We ran DFT-PBEsol on tetragonal CoGaMnW in I4/mmm and found that its compression modulus is 247 GPa. We ran PET-MAD-S 1.6 (machine-learned potential) on Sb3AlP3As in Amm2 (remark: doubtful: it relaxed to a cell whose proportions differ from the given one's by over 8%) and found that its compression modulus is 42 GPa. When rhombohedral Al₄As₃BSb₂ in R3m is calculated with DFT-PBEsol, the compression modulus is 66 GPa. When tetragonal AlBa₂BrO₃ in P4/nmm is calculated with MACE-MPA-0+D3(BJ) (machine-learned potential), the compression modulus is 48 GPa. When tetragonal AlAs₂BaCu in I-4m2 is calculated with hybrid DFT (HSE06), the compression modulus is 60 GPa. We ran DFT-PBEsol on Ti3Ge in Pm-3n and found that its compression modulus is 135 GPa. We ran DFT (LDA) on rhombohedral NaRhTe₂ in R-3m and found that its compression modulus is 48 GPa. We ran PET-OMAD-S (machine-learned potential) on tetragonal Pt₂ScSn in I4/mmm and found that its compression modulus is 148 GPa.